- Cu(Me-amd) adsorbed on Al-terminated θ-CuAl2(001) precovered with 16.4 H per nm², 1.46 nm² cell, Me-amd: N,N'-dimethylacetamidinate: rev-vdW-DF2 (remark: the surface itself rearranges; the layer rearranges into a higher form than its reference, and a lower one may exist; an adsorbed state may be short-lived; it may split as it lands; the search may have missed a lower arrangement of the layer; may include a further rebuilding of the surface) nearest-neighbour Cu_ads–Al_surf distance 2.38 Å, shortest bond between an Cu atom of the adsorbate and an Cu atom of the surface 2.50 Å, nearest-neighbour N_ads–Al_surf distance 2.00 Å, longest C–N bond in the adsorbed species 1.48 Å, C–C bond length in the adsorbate 1.50 Å, d(Cu–N) in the adsorbate 2.10 Å